Relaxed structures from a DFT study of interstitial H near the interface of pseudomorphic In0.5Ga0.5P on GaAs(001)

They can include metastable forms and reference structures, such as a clean host or a free molecule. Learned potentials proposed many of the starting structures, and made any amorphous part.

A periodic cell (As48Ga76HIn20P48, charge +1), relaxed in r2SCAN:
193
Lattice="11.3359 0 0 0 11.3359 0 0 0 33.8213" pbc="T T T"
Ga 2.833 2.834 0.626
Ga 8.502 2.834 0.625
Ga 2.833 8.502 0.625
Ga 8.501 8.502 0.626
Ga -0.001 0 0.659
Ga 5.667 0 0.659
Ga -0.001 5.668 0.659
Ga 5.667 5.668 0.659
As 1.406 1.437 2.058
As 7.075 1.437 2.057
As 4.263 4.228 2.058
As 9.931 4.227 2.057
As 1.407 7.105 2.058
As 7.074 7.105 2.058
As 4.263 9.895 2.057
As 9.931 9.896 2.058
Ga 2.836 5.666 3.446
Ga 8.503 5.666 3.445
Ga 2.835 11.333 3.445
Ga 8.504 11.334 3.446
Ga 0.001 2.832 3.489
Ga 5.671 2.832 3.487
Ga 0.002 8.5 3.488
Ga 5.669 8.5 3.489
As 4.251 1.404 4.88
As 9.917 1.405 4.885
As 1.425 4.255 4.884
As 7.093 4.255 4.884
As 4.249 7.074 4.885
As 9.917 7.073 4.882
As 1.425 9.923 4.884
As 7.093 9.923 4.884
Ga 2.841 2.828 6.287
Ga 8.506 2.831 6.293
Ga 0.003 5.665 6.295
Ga 5.672 5.664 6.295
Ga 2.837 8.498 6.293
Ga 8.506 8.498 6.29
Ga 0.004 11.331 6.295
Ga 5.671 11.332 6.295
As 1.426 1.412 7.708
As 7.088 1.413 7.712
As 4.257 4.241 7.71
As 9.925 4.246 7.713
As 1.42 7.081 7.714
As 7.091 7.081 7.711
As 4.257 9.912 7.713
As 9.925 9.91 7.712
Ga 0.014 2.83 9.114
Ga 5.675 2.83 9.121
Ga 2.838 5.656 9.116
Ga 8.509 5.665 9.123
Ga 0.003 8.495 9.123
Ga 5.675 8.496 9.118
Ga 2.838 11.328 9.122
Ga 8.507 11.329 9.118
As 4.256 1.414 10.541
As 9.938 1.41 10.527
As 1.421 4.245 10.546
As 7.093 4.243 10.543
As 4.26 7.071 10.531
As 9.926 7.08 10.548
As 1.422 9.908 10.544
As 7.093 9.907 10.54
Ga 8.536 2.833 11.931
Ga 5.677 5.666 11.948
Ga 2.836 8.473 11.937
Ga 0 11.326 11.946
Ga 5.675 11.329 11.938
Ga 2.84 2.828 11.951
Ga 0.006 5.662 11.958
Ga 8.508 8.495 11.958
As 7.136 1.393 13.336
As 4.258 9.891 13.346
As 1.416 1.411 13.371
As 4.246 4.26 13.374
As 9.921 4.255 13.384
As 1.428 7.068 13.384
As 7.096 7.068 13.378
As 9.923 9.918 13.377
Ga 5.762 2.876 14.684
Ga 2.78 11.252 14.738
Ga 11.319 2.811 14.778
Ga 2.858 5.682 14.823
Ga 8.504 5.665 14.819
Ga 0.002 8.495 14.775
Ga 5.676 8.489 14.77
Ga 8.514 11.324 14.811
As 4.484 1.215 15.971
As 9.913 1.441 16.221
As 7.071 4.234 16.227
As 1.363 4.269 16.203
As 4.259 7.124 16.224
As 9.925 7.111 16.215
As 1.393 9.893 16.23
As 7.102 9.865 16.209
H 3.659 2.161 16.851
Ga 11.308 0.004 17.614
Ga 5.661 5.69 17.613
Ga 11.305 5.703 17.641
Ga 8.497 2.84 17.663
Ga 2.828 8.508 17.668
Ga 8.511 8.49 17.665
Ga 5.737 11.265 17.662
Ga 2.532 3.114 17.967
P 1.428 1.324 19
P 7.135 1.343 18.96
P 9.85 4.345 18.959
P 4.202 4.389 19.016
P 1.463 7.016 18.964
P 7.13 7.004 18.958
P 4.185 10.015 18.959
P 9.855 10.009 18.958
Ga 2.845 0.009 20.428
Ga 8.492 0.002 20.404
In 5.662 2.824 20.403
In 11.284 2.856 20.43
Ga 8.488 5.676 20.404
In 5.661 8.51 20.384
In 11.324 8.515 20.389
Ga 2.811 5.72 20.45
P 4.112 1.44 21.822
P 9.763 1.425 21.823
P 7.206 4.245 21.805
P 1.534 4.251 21.814
P 4.119 7.126 21.826
P 9.777 7.105 21.802
P 1.54 9.915 21.806
P 7.207 9.912 21.804
In 5.665 0.002 23.23
In 11.331 0.005 23.23
In 5.662 5.673 23.228
In 11.32 5.683 23.231
Ga 8.494 8.507 23.242
Ga 2.821 2.846 23.254
Ga 8.485 2.843 23.253
Ga 2.824 8.521 23.257
P 1.525 1.427 24.648
P 4.126 4.258 24.647
P 9.791 4.256 24.646
P 1.525 7.096 24.647
P 7.196 7.094 24.644
P 9.793 9.921 24.644
P 7.192 1.424 24.65
P 4.127 9.929 24.652
Ga 2.827 0.01 26.069
Ga 8.496 0.005 26.065
In 5.658 2.841 26.083
In 11.326 2.842 26.081
Ga 2.825 5.677 26.065
Ga 8.493 5.675 26.066
In 5.662 8.507 26.081
In 11.327 8.509 26.082
P 4.127 1.41 27.486
P 9.796 1.408 27.482
P 1.528 4.27 27.482
P 7.196 4.269 27.483
P 4.128 7.077 27.483
P 9.795 7.076 27.483
P 1.528 9.938 27.483
P 7.197 9.936 27.482
In 5.663 0.004 28.934
In 11.33 0.005 28.934
Ga 2.828 2.84 28.882
Ga 8.496 2.838 28.88
In 5.662 5.673 28.934
In 11.33 5.673 28.934
Ga 2.829 8.507 28.88
Ga 8.496 8.506 28.881
P 1.545 1.447 30.318
P 7.213 1.446 30.317
P 4.116 4.227 30.318
P 9.784 4.226 30.317
P 1.545 7.115 30.317
P 7.213 7.114 30.318
P 4.116 9.895 30.317
P 9.784 9.894 30.317
Ga 2.831 0.002 31.712
Ga 8.499 0.002 31.712
Ga 2.831 5.67 31.712
Ga 8.499 5.67 31.712
In 5.665 2.836 31.759
In 11.332 2.837 31.76
In 5.665 8.504 31.759
In 11.333 8.504 31.759
P 4.188 1.327 33.156
P 9.856 1.327 33.156
P 1.477 4.342 33.156
P 7.145 4.342 33.156
P 4.188 6.995 33.156
P 9.856 6.995 33.156
P 1.477 10.01 33.156
P 7.145 10.01 33.156

A periodic cell (As48Ga76HIn20P48, net moment 1 μB), relaxed in r2SCAN:
193
Lattice="11.3359 0 0 0 11.3359 0 0 0 33.8213" pbc="T T T"
Ga 2.834 2.834 0.628
Ga 8.502 2.833 0.628
Ga 2.834 8.501 0.628
Ga 8.502 8.502 0.628
Ga 0 -0.001 0.661
Ga 5.668 0 0.661
Ga 0 5.668 0.662
Ga 5.668 5.668 0.661
As 1.407 1.437 2.062
As 7.075 1.437 2.062
As 4.263 4.228 2.062
As 9.931 4.228 2.062
As 1.407 7.105 2.062
As 7.075 7.105 2.062
As 4.263 9.896 2.062
As 9.931 9.896 2.062
Ga 0.002 2.832 3.497
Ga 5.669 2.833 3.496
Ga 2.836 5.666 3.455
Ga 8.503 5.666 3.455
Ga 0.001 8.5 3.496
Ga 5.669 8.5 3.497
Ga 2.835 11.334 3.454
Ga 8.503 11.334 3.455
As 4.248 1.406 4.891
As 9.917 1.406 4.892
As 1.425 4.256 4.893
As 7.092 4.257 4.892
As 4.249 7.074 4.892
As 9.916 7.074 4.892
As 1.424 9.924 4.892
As 7.092 9.924 4.893
Ga 2.838 2.83 6.307
Ga 8.505 2.832 6.307
Ga 0.003 5.665 6.31
Ga 5.671 5.665 6.311
Ga 2.836 8.499 6.307
Ga 8.505 8.499 6.307
Ga 0.003 11.333 6.311
Ga 5.67 11.333 6.309
As 1.421 1.414 7.725
As 7.088 1.415 7.724
As 4.257 4.245 7.725
As 9.924 4.246 7.725
As 1.42 7.082 7.725
As 7.089 7.083 7.726
As 4.255 9.914 7.724
As 9.923 9.913 7.725
Ga 0.006 2.831 9.14
Ga 5.675 2.831 9.142
Ga 2.837 5.662 9.14
Ga 8.507 5.664 9.143
Ga 0.004 8.497 9.142
Ga 5.672 8.499 9.14
Ga 2.837 11.33 9.142
Ga 8.505 11.332 9.14
As 4.256 1.416 10.555
As 9.925 1.413 10.554
As 1.42 4.245 10.559
As 7.094 4.243 10.561
As 4.258 7.08 10.554
As 9.925 7.082 10.56
As 1.422 9.909 10.56
As 7.089 9.913 10.558
Ga 2.84 2.829 11.976
Ga 8.518 2.831 11.98
Ga 0.005 5.663 11.977
Ga 5.676 5.665 11.97
Ga 2.837 8.485 11.976
Ga 8.507 8.497 11.977
Ga 0.001 11.328 11.968
Ga 5.672 11.335 11.969
As 1.418 1.407 13.383
As 7.101 1.401 13.386
As 4.249 4.262 13.387
As 9.928 4.253 13.402
As 1.428 7.064 13.4
As 7.097 7.07 13.391
As 4.255 9.915 13.381
As 9.919 9.921 13.39
Ga 0.021 2.834 14.805
Ga 5.692 2.853 14.767
Ga 2.837 5.652 14.847
Ga 8.51 5.663 14.834
Ga 0.002 8.492 14.788
Ga 5.678 8.498 14.784
Ga 2.81 11.306 14.801
Ga 8.508 11.328 14.83
As 4.29 1.4 16.156
As 9.93 1.44 16.218
As 7.075 4.233 16.231
As 4.264 7.114 16.218
As 9.949 7.089 16.227
As 1.399 9.892 16.226
As 7.092 9.878 16.221
As 1.453 4.186 16.26
Ga 0.024 5.648 17.628
Ga 5.676 5.695 17.624
Ga 5.682 11.324 17.615
Ga 11.316 11.33 17.623
Ga 8.507 2.833 17.661
Ga 2.836 8.504 17.66
Ga 8.517 8.489 17.659
Ga 2.906 2.774 17.763
H 4.172 1.702 18.488
P 7.143 1.335 18.946
P 4.191 10.011 18.946
P 1.423 1.318 18.974
P 9.86 4.342 18.952
P 4.201 4.413 18.979
P 1.465 7.014 18.955
P 7.145 7.011 18.958
P 9.855 10.001 18.955
In 5.646 2.839 20.349
Ga 2.821 0.005 20.388
Ga 8.497 0.006 20.39
In 11.316 2.845 20.384
Ga 2.823 5.709 20.41
Ga 8.496 5.669 20.394
In 5.663 8.513 20.367
In 11.328 8.508 20.375
P 4.11 1.437 21.792
P 9.779 1.432 21.805
P 1.545 4.247 21.794
P 7.209 4.231 21.791
P 4.122 7.119 21.811
P 9.782 7.101 21.798
P 1.545 9.904 21.802
P 7.211 9.913 21.796
In 5.66 0.009 23.201
In 11.333 0.002 23.207
Ga 2.829 2.839 23.227
Ga 8.493 2.838 23.231
In 5.668 5.667 23.201
In 11.331 5.672 23.208
Ga 2.829 8.512 23.24
Ga 8.496 8.506 23.227
P 1.529 1.423 24.635
P 7.195 1.421 24.638
P 4.13 4.255 24.634
P 9.797 4.253 24.636
P 1.53 7.088 24.639
P 7.198 7.088 24.634
P 4.131 9.929 24.64
P 9.796 9.921 24.636
Ga 8.497 0.003 26.05
Ga 8.498 5.672 26.05
Ga 2.829 0.007 26.052
In 5.662 2.838 26.064
In 11.331 2.837 26.064
Ga 2.83 5.671 26.051
In 5.664 8.505 26.063
In 11.331 8.505 26.065
P 4.13 1.409 27.478
P 9.798 1.407 27.475
P 1.531 4.265 27.476
P 7.198 4.266 27.475
P 4.131 7.076 27.475
P 9.798 7.075 27.476
P 1.53 9.935 27.475
P 7.199 9.933 27.476
In 5.665 0.002 28.922
In 11.332 0.003 28.923
Ga 2.83 2.837 28.873
Ga 8.499 2.836 28.871
In 5.665 5.671 28.923
In 11.333 5.67 28.923
Ga 2.831 8.505 28.871
Ga 8.499 8.504 28.872
P 1.546 1.444 30.315
P 7.214 1.444 30.314
P 4.118 4.227 30.315
P 9.786 4.226 30.314
P 1.547 7.113 30.314
P 7.214 7.112 30.315
P 4.118 9.894 30.314
P 9.786 9.894 30.314
Ga 2.832 0.001 31.709
Ga 8.5 0.001 31.709
Ga 2.832 5.669 31.709
Ga 8.501 5.669 31.709
In 5.666 2.835 31.755
In 11.334 2.835 31.755
In 5.666 8.503 31.755
In 11.334 8.503 31.755
P 4.189 1.327 33.156
P 9.857 1.327 33.156
P 1.478 4.341 33.156
P 7.146 4.341 33.156
P 4.189 6.995 33.156
P 9.857 6.994 33.156
P 1.478 10.009 33.156
P 7.146 10.009 33.156

A periodic cell (As48Ga76HIn20P48, net moment 1 μB), relaxed in r2SCAN:
193
Lattice="11.3359 0 0 0 11.3359 0 0 0 33.8213" pbc="T T T"
Ga 2.831 2.832 0.627
Ga 8.499 2.832 0.627
Ga 2.831 8.501 0.627
Ga 8.499 8.5 0.627
Ga 5.665 5.666 0.661
Ga 11.333 5.666 0.661
Ga 5.665 11.334 0.661
Ga 11.333 11.334 0.661
As 1.402 1.438 2.059
As 7.071 1.438 2.058
As 4.259 4.228 2.059
As 9.927 4.228 2.059
As 1.402 7.106 2.058
As 7.07 7.105 2.059
As 4.259 9.896 2.059
As 9.927 9.896 2.059
Ga 2.831 5.669 3.45
Ga 2.831 -0.001 3.451
Ga 8.499 0 3.451
Ga 5.666 2.833 3.492
Ga 11.333 2.834 3.493
Ga 8.499 5.667 3.451
Ga 5.665 8.502 3.493
Ga 11.333 8.502 3.493
As 4.245 1.409 4.884
As 9.911 1.409 4.886
As 1.418 4.261 4.884
As 7.087 4.259 4.886
As 4.242 7.078 4.886
As 9.911 7.077 4.885
As 1.419 9.927 4.886
As 7.086 9.928 4.885
Ga 5.666 0.001 6.304
Ga 11.333 0.001 6.303
Ga 2.834 2.838 6.294
Ga 8.5 2.835 6.301
Ga 5.665 5.668 6.303
Ga 11.333 5.67 6.303
Ga 2.831 8.504 6.301
Ga 8.499 8.503 6.298
As 1.417 1.425 7.708
As 7.081 1.419 7.717
As 4.248 4.25 7.715
As 9.917 4.252 7.717
As 1.413 7.088 7.717
As 7.081 7.088 7.712
As 4.249 9.92 7.717
As 9.915 9.918 7.715
Ga 2.833 0.011 9.126
Ga 8.499 0 9.133
Ga 0.004 2.837 9.126
Ga 5.665 2.837 9.132
Ga 2.832 5.67 9.132
Ga 8.497 5.671 9.13
Ga 5.667 8.502 9.13
Ga 11.331 8.504 9.132
As 4.251 1.422 10.548
As 9.925 1.421 10.537
As 1.414 4.252 10.547
As 7.079 4.254 10.545
As 4.251 7.087 10.545
As 9.913 7.088 10.547
As 1.411 9.931 10.534
As 7.081 9.916 10.547
Ga 8.512 2.839 11.946
Ga 2.834 8.523 11.941
Ga 5.669 0.003 11.961
Ga 11.33 0.001 11.96
Ga 2.839 2.844 11.966
Ga 5.661 5.666 11.966
Ga 11.332 5.673 11.958
Ga 8.495 8.5 11.969
As 1.416 7.111 13.344
As 1.422 1.411 13.374
As 7.113 1.41 13.356
As 4.244 4.261 13.392
As 9.911 4.259 13.376
As 7.084 7.075 13.386
As 4.241 9.93 13.375
As 9.908 9.93 13.38
Ga 8.495 0 14.815
Ga 5.686 2.816 14.761
Ga 11.327 2.82 14.766
Ga 2.813 5.702 14.791
Ga 8.5 5.662 14.823
Ga 5.658 8.507 14.777
Ga 11.329 8.499 14.763
Ga 2.818 11.331 14.813
As 4.295 1.394 16.193
As 9.926 1.431 16.22
As 7.068 4.232 16.22
As 1.341 4.293 16.173
As 4.263 7.109 16.216
As 9.919 7.117 16.213
As 1.395 9.885 16.212
As 7.068 9.895 16.217
Ga 3.451 3.509 17.042
Ga 8.498 2.836 17.647
Ga 5.723 5.729 17.64
Ga 11.313 5.695 17.628
Ga 2.834 8.5 17.649
Ga 8.495 8.504 17.645
Ga 11.249 11.242 17.602
Ga 5.676 11.321 17.635
H 2.139 1.834 18.262
P 9.856 4.339 18.948
P 7.143 1.33 18.951
P 4.283 4.444 19.016
P 1.469 7.007 18.952
P 7.179 7.032 18.97
P 4.192 9.992 18.959
P 9.82 9.966 18.97
P 1.281 1.102 19.12
In 5.668 2.818 20.371
In 11.301 2.865 20.399
Ga 2.831 5.701 20.409
Ga 8.503 5.663 20.402
In 5.671 8.499 20.38
In 11.324 8.485 20.379
Ga 8.488 11.335 20.401
Ga 2.839 11.24 20.464
P 4.107 1.419 21.792
P 9.777 1.427 21.813
P 1.555 4.238 21.794
P 7.213 4.224 21.803
P 4.121 7.111 21.822
P 9.785 7.086 21.814
P 1.528 9.854 21.85
P 7.209 9.906 21.811
In 5.66 0 23.216
Ga 2.83 2.825 23.232
Ga 8.495 2.83 23.244
In 0.001 5.658 23.217
In 5.666 5.657 23.208
Ga 8.496 8.496 23.238
In 11.325 11.331 23.223
Ga 2.835 8.483 23.273
P 1.53 1.414 24.642
P 7.194 1.413 24.648
P 4.129 4.241 24.639
P 9.799 4.244 24.647
P 7.196 7.078 24.641
P 9.794 9.911 24.647
P 1.53 7.065 24.66
P 4.131 9.92 24.655
Ga 2.83 0 26.063
In 5.662 2.83 26.074
In 11.333 2.828 26.074
Ga 2.832 5.652 26.066
Ga 8.499 5.664 26.057
In 5.666 8.496 26.073
In 11.331 8.496 26.075
Ga 8.495 11.33 26.06
P 4.129 1.403 27.486
P 9.797 1.399 27.481
P 1.53 4.253 27.487
P 7.198 4.26 27.48
P 4.131 7.066 27.481
P 9.796 7.068 27.483
P 1.529 9.927 27.481
P 7.198 9.925 27.484
Ga 2.83 2.829 28.883
Ga 8.498 2.83 28.876
In 5.666 5.664 28.93
In 11.332 5.664 28.929
Ga 2.83 8.497 28.876
Ga 8.498 8.498 28.879
In 5.664 11.331 28.93
In 11.331 11.331 28.929
P 1.544 1.438 30.319
P 7.212 1.44 30.317
P 4.117 4.222 30.319
P 9.783 4.22 30.317
P 1.545 7.108 30.317
P 7.213 7.108 30.319
P 4.115 9.888 30.317
P 9.784 9.889 30.318
Ga 2.831 5.666 31.712
Ga 8.499 5.665 31.712
Ga 2.83 11.332 31.712
Ga 8.498 11.333 31.712
In 5.665 2.831 31.759
In 11.332 2.831 31.758
In 5.664 8.499 31.758
In 11.333 8.499 31.758
P 4.186 1.324 33.156
P 9.854 1.324 33.156
P 1.475 4.339 33.156
P 7.143 4.339 33.156
P 4.186 6.992 33.157
P 9.854 6.992 33.156
P 1.475 10.007 33.157
P 7.143 10.007 33.156

A periodic cell (As48Ga76HIn20P48, net moment 1 μB), relaxed in r2SCAN:
193
Lattice="11.3359 0 0 0 11.3359 0 0 0 33.8213" pbc="T T T"
Ga 2.835 2.833 0.625
Ga 8.502 2.832 0.626
Ga 2.835 8.5 0.626
Ga 8.502 8.501 0.625
Ga 5.668 -0.001 0.659
Ga 0.001 5.667 0.659
Ga 5.668 5.667 0.658
Ga 0 11.335 0.659
As 1.407 1.439 2.057
As 7.075 1.439 2.057
As 4.263 4.23 2.057
As 9.931 4.23 2.057
As 1.407 7.107 2.057
As 7.074 7.107 2.057
As 4.263 9.898 2.057
As 9.931 9.898 2.057
Ga 2.838 0.004 3.449
Ga 8.506 0.004 3.448
Ga 2.838 5.673 3.447
Ga 8.506 5.672 3.449
Ga 0.004 2.838 3.491
Ga 5.673 2.838 3.489
Ga 0.004 8.506 3.49
Ga 5.672 8.506 3.491
As 4.252 1.415 4.883
As 9.918 1.414 4.884
As 1.426 4.267 4.882
As 7.094 4.264 4.884
As 4.25 7.083 4.884
As 9.919 7.083 4.883
As 1.426 9.932 4.884
As 7.094 9.933 4.883
Ga 0.007 0.008 6.301
Ga 5.675 0.009 6.301
Ga 2.844 2.846 6.292
Ga 8.509 2.842 6.298
Ga 0.007 5.677 6.301
Ga 5.675 5.677 6.3
Ga 2.841 8.511 6.298
Ga 8.509 8.511 6.295
As 1.427 1.433 7.705
As 7.091 1.428 7.715
As 4.26 4.261 7.714
As 9.928 4.26 7.713
As 1.423 7.097 7.715
As 7.092 7.097 7.711
As 4.259 9.929 7.714
As 9.925 9.927 7.713
Ga 2.844 0.021 9.123
Ga 8.511 0.011 9.131
Ga 0.017 2.847 9.123
Ga 5.679 2.848 9.13
Ga 2.845 5.683 9.131
Ga 8.512 5.683 9.126
Ga 0.008 8.515 9.13
Ga 5.679 8.515 9.126
As 4.263 1.434 10.545
As 9.94 1.431 10.535
As 1.427 4.263 10.544
As 7.098 4.265 10.542
As 4.263 7.106 10.543
As 9.927 7.099 10.546
As 1.423 9.944 10.533
As 7.093 9.929 10.546
Ga 8.53 2.851 11.947
Ga 2.846 8.54 11.943
Ga 0.008 0.015 11.961
Ga 5.68 0.017 11.96
Ga 2.849 2.853 11.963
Ga 0.012 5.683 11.957
Ga 5.682 5.687 11.954
Ga 8.511 8.516 11.966
As 1.43 7.123 13.345
As 1.433 1.426 13.375
As 7.129 1.422 13.354
As 4.264 4.28 13.372
As 9.932 4.268 13.379
As 7.1 7.092 13.381
As 9.922 9.942 13.382
As 4.249 9.953 13.378
Ga 5.715 2.85 14.736
Ga 2.84 0.032 14.824
Ga 8.513 0.017 14.822
Ga 0.021 2.845 14.779
Ga 2.849 5.729 14.771
Ga 8.519 5.679 14.813
Ga 0.011 8.517 14.771
Ga 5.673 8.527 14.766
As 9.949 1.444 16.225
As 4.319 1.469 16.171
As 7.091 4.243 16.206
As 1.418 4.312 16.153
As 4.277 7.13 16.204
As 9.936 7.121 16.21
As 1.411 9.91 16.215
As 7.07 9.913 16.212
Ga 3.023 3.07 17.486
Ga 5.669 0.02 17.62
Ga 8.508 2.838 17.648
Ga 0.011 5.688 17.613
Ga 5.716 5.718 17.603
Ga 2.839 8.51 17.647
Ga 8.47 8.482 17.642
Ga 11.237 11.228 17.624
H 2.06 1.933 18.411
P 7.144 1.338 18.948
P 9.874 4.336 18.939
P 4.274 4.428 18.948
P 1.475 7.014 18.945
P 4.191 10.009 18.949
P 7.154 7.006 18.96
P 9.788 9.938 18.958
P 1.141 0.974 19.284
In 5.655 2.828 20.355
In 11.254 2.839 20.444
Ga 2.837 5.684 20.378
Ga 8.502 5.653 20.39
In 5.659 8.494 20.367
In 11.317 8.487 20.374
Ga 8.476 11.323 20.398
Ga 2.823 11.215 20.489
P 4.104 1.416 21.783
P 9.73 1.41 21.846
P 1.554 4.228 21.777
P 7.206 4.218 21.796
P 4.117 7.09 21.806
P 9.78 7.077 21.805
P 7.197 9.892 21.806
P 1.528 9.816 21.873
Ga 2.826 2.819 23.225
In 11.333 5.643 23.206
In 5.664 5.651 23.204
Ga 8.491 8.486 23.233
In 5.648 11.325 23.211
In 11.321 11.319 23.213
Ga 8.457 2.814 23.261
Ga 2.824 8.44 23.282
P 1.525 1.405 24.633
P 4.125 4.235 24.635
P 9.789 4.232 24.638
P 7.192 7.07 24.639
P 4.123 9.899 24.646
P 9.788 9.901 24.645
P 7.168 1.397 24.664
P 1.519 7.036 24.671
In 5.645 2.823 26.082
In 11.326 2.818 26.065
Ga 2.828 5.633 26.071
Ga 8.496 5.655 26.053
In 5.663 8.488 26.071
In 11.324 8.485 26.072
Ga 2.823 11.322 26.053
Ga 8.488 11.318 26.06
P 4.117 1.389 27.486
P 9.793 1.39 27.477
P 1.524 4.237 27.489
P 7.194 4.252 27.478
P 4.127 7.056 27.479
P 9.792 7.058 27.482
P 1.524 9.917 27.477
P 7.194 9.914 27.485
Ga 2.823 2.816 28.885
Ga 8.496 2.824 28.872
In 5.664 5.658 28.928
In 11.331 5.656 28.926
Ga 2.829 8.49 28.872
Ga 8.496 8.489 28.879
In 5.661 11.325 28.927
In 11.329 11.325 28.925
P 1.539 1.429 30.322
P 7.211 1.435 30.314
P 4.114 4.215 30.316
P 9.781 4.215 30.315
P 1.543 7.102 30.314
P 7.211 7.102 30.319
P 4.113 9.882 30.315
P 9.783 9.883 30.316
Ga 2.832 5.662 31.709
Ga 8.5 5.661 31.71
Ga 2.831 11.327 31.712
Ga 8.499 11.33 31.709
In 5.666 2.829 31.756
In 11.332 2.829 31.757
In 5.665 8.497 31.756
In 11.335 8.496 31.755
P 4.188 1.322 33.154
P 9.854 1.322 33.155
P 1.476 4.337 33.154
P 7.144 4.337 33.155
P 4.187 6.99 33.154
P 9.856 6.99 33.154
P 1.476 10.004 33.156
P 7.144 10.006 33.154

A periodic cell (As48Ga76HIn20P48, charge +1), relaxed in r2SCAN:
193
Lattice="11.3359 0 0 0 11.3359 0 0 0 33.8213" pbc="T T T"
Ga 2.835 2.833 0.628
Ga 8.503 2.833 0.628
Ga 2.835 8.501 0.628
Ga 8.503 8.501 0.628
Ga 0.001 -0.001 0.662
Ga 5.669 -0.001 0.662
Ga 0.001 5.667 0.661
Ga 5.669 5.667 0.662
As 1.405 1.44 2.059
As 7.073 1.44 2.059
As 4.261 4.23 2.059
As 9.93 4.23 2.06
As 1.405 7.108 2.059
As 7.073 7.108 2.06
As 4.261 9.899 2.06
As 9.929 9.898 2.059
Ga 2.833 0.002 3.451
Ga 8.501 0.002 3.45
Ga -0.001 2.836 3.493
Ga 5.667 2.836 3.492
Ga 2.833 5.67 3.45
Ga 8.501 5.67 3.451
Ga 5.667 8.504 3.493
Ga 11.335 8.504 3.492
As 4.243 1.414 4.887
As 9.911 1.413 4.887
As 1.419 4.263 4.887
As 7.087 4.263 4.887
As 4.243 7.081 4.888
As 9.911 7.081 4.887
As 1.418 9.931 4.887
As 7.087 9.931 4.888
Ga 5.664 0.005 6.302
Ga 11.331 0.004 6.302
Ga 2.832 2.84 6.298
Ga 8.498 2.838 6.298
Ga 5.664 5.673 6.302
Ga 11.333 5.673 6.301
Ga 2.83 8.507 6.298
Ga 8.499 8.507 6.298
As 1.411 1.425 7.715
As 7.079 1.425 7.718
As 4.247 4.258 7.719
As 9.915 4.256 7.716
As 1.411 7.094 7.718
As 7.079 7.093 7.717
As 4.246 9.925 7.717
As 9.913 9.924 7.719
Ga 2.827 0.009 9.127
Ga 8.493 0.007 9.13
Ga 5.663 2.842 9.129
Ga 11.331 2.841 9.125
Ga 2.829 5.678 9.13
Ga 8.497 5.675 9.127
Ga 5.662 8.51 9.127
Ga 11.33 8.509 9.129
As 4.242 1.429 10.547
As 9.914 1.428 10.545
As 1.409 4.258 10.545
As 7.078 4.26 10.548
As 9.911 7.095 10.548
As 1.408 9.929 10.547
As 4.245 7.101 10.55
As 7.072 9.926 10.55
Ga 5.651 0.009 11.957
Ga 11.325 0.009 11.955
Ga 2.827 2.847 11.959
Ga 8.499 2.844 11.955
Ga 5.662 5.681 11.954
Ga 11.328 5.675 11.952
Ga 2.827 8.521 11.961
Ga 8.491 8.51 11.958
As 1.413 1.42 13.376
As 7.083 1.418 13.368
As 4.24 4.273 13.376
As 9.908 4.269 13.379
As 1.416 7.088 13.37
As 7.08 7.089 13.381
As 4.229 9.946 13.395
As 9.903 9.935 13.376
Ga 2.812 0.025 14.828
Ga 5.668 2.846 14.753
Ga 11.334 2.844 14.762
Ga 2.838 5.696 14.802
Ga 8.494 5.677 14.808
Ga 5.657 8.516 14.769
Ga 11.324 8.503 14.755
Ga 8.476 11.334 14.801
As 4.261 1.478 16.215
As 9.893 1.464 16.191
As 7.056 4.247 16.202
As 1.392 4.265 16.195
As 4.249 7.134 16.216
As 9.916 7.123 16.204
As 1.364 9.905 16.217
As 7.051 9.911 16.216
Ga 5.649 0.015 17.622
Ga 8.459 2.833 17.63
Ga 2.892 2.974 17.619
Ga 0.005 5.707 17.596
Ga 5.671 5.699 17.602
Ga 8.476 8.5 17.635
Ga 11.189 11.291 17.584
Ga 2.82 8.525 17.656
H 2.264 0.495 17.887
P 1.586 1.251 18.875
P 7.128 1.337 18.948
P 9.841 4.356 18.892
P 1.469 7.014 18.947
P 7.147 6.998 18.944
P 4.23 4.383 18.969
P 4.208 9.994 18.971
P 9.819 9.975 18.971
In 5.671 2.836 20.375
Ga 2.845 5.702 20.378
Ga 8.495 5.674 20.392
In 0.001 8.501 20.375
In 5.68 8.486 20.374
Ga 8.466 11.323 20.382
In 11.175 2.994 20.494
Ga 2.889 11.293 20.473
P 4.148 1.43 21.822
P 9.788 1.382 21.797
P 1.591 4.219 21.777
P 7.227 4.231 21.795
P 4.129 7.095 21.806
P 9.797 7.088 21.793
P 1.55 9.884 21.817
P 7.216 9.893 21.805
Ga 8.504 2.832 23.241
In 0.008 5.659 23.21
In 5.678 5.659 23.215
Ga 2.847 8.488 23.249
Ga 8.51 8.491 23.236
In 0.02 11.316 23.237
In 5.683 11.319 23.233
Ga 2.852 2.808 23.258
P 7.218 1.408 24.64
P 4.142 4.243 24.638
P 9.814 4.239 24.634
P 1.545 7.066 24.636
P 7.209 7.079 24.637
P 4.139 9.908 24.647
P 9.806 9.905 24.64
P 1.539 1.411 24.65
In 0.004 2.829 26.084
In 5.677 2.825 26.074
Ga 2.843 5.655 26.066
Ga 8.508 5.662 26.056
In 0.007 8.486 26.072
In 5.676 8.492 26.079
Ga 2.842 11.325 26.068
Ga 8.514 11.326 26.066
P 4.141 1.397 27.478
P 9.808 1.397 27.482
P 1.54 4.257 27.482
P 7.209 4.258 27.474
P 4.139 7.064 27.478
P 9.807 7.063 27.477
P 1.538 9.92 27.476
P 7.208 9.926 27.479
Ga 2.841 2.827 28.881
Ga 8.506 2.829 28.88
In 0.005 5.663 28.934
In 5.674 5.661 28.931
Ga 2.839 8.495 28.88
Ga 8.507 8.496 28.878
In 0.006 11.326 28.933
In 5.674 11.329 28.934
P 1.553 1.438 30.314
P 7.219 1.441 30.316
P 4.124 4.22 30.315
P 9.79 4.22 30.315
P 1.551 7.108 30.316
P 7.22 7.108 30.314
P 4.123 9.887 30.315
P 9.791 9.887 30.315
Ga 2.837 5.665 31.713
Ga 8.505 5.665 31.713
Ga 2.837 11.332 31.713
Ga 8.505 11.333 31.713
In 0.004 2.829 31.759
In 5.671 2.831 31.762
In 0.003 8.499 31.762
In 5.671 8.498 31.76
P 4.191 1.325 33.156
P 9.859 1.325 33.155
P 1.48 4.34 33.154
P 7.148 4.34 33.156
P 4.191 6.993 33.155
P 9.858 6.992 33.156
P 1.48 10.008 33.156
P 7.148 10.008 33.155
